A P interstitial in nickel silicide NiSi in Pnma (preferred site: substitutional P_Si with a Si_Ni antisite and an off-lattice Ni, nearest neighbours of P: 5 Ni, 2 Si) was studied in r²SCAN, where its minimum P-Ni distance equals 2.19 angstrom, its minimum P-Si distance equals 2.22 angstrom and its off-center displacement of P from the vacancy at the nearest ideal Si site equals 0.24 angstrom.